Computed values

At the transition-state theory on r2SCAN+rVV10 level, the reaction O-Ni(C5H5)* + H2O → O-Ni(OH)* + CpH (co-reactant's ligand exchange; following O-H* + NiCp2 → O-Ni(C5H5)* + CpH; the grafted Ni is bonded to one O of the surface) on α-cristobalite SiO₂(101) with 4.9 single Si-OH groups per nm² (1.63 nm² cell) (remark: this method missed its lab check on barriers; a higher saddle may lie on the way; the products lie above the transition state) shows a log10 of the rate coefficient in s⁻¹ for crossing the barrier out of the adsorbed state at 300 °C of 3.3 and a log10 of the rate coefficient in s⁻¹ for crossing the barrier out of the adsorbed state at 400 °C of 4.7.